Within HSE06 on r2SCAN geometries, an O atom (bonded to 1 Ga and 3 Zn; to 1 Ga and 2 Zn without the defect; 3.26 Å from the defect) at an O vacancy holding one H (charge +1; as H on metal; the missing O was bonded to 1 In, 1 Ga and 2 Zn; nearest metals Ga at 1.9 Å, Zn at 2.3 Å, Zn at 2.4 Å, In at 2.5 Å and Zn at 3.2 Å) in InGaZnO4 with an amorphous structure (remark: such values missed their lab check; a learned potential made the glass) is found to have an electric quadrupole coupling constant C_Q of the O-17 nucleus of 2.32 MHz.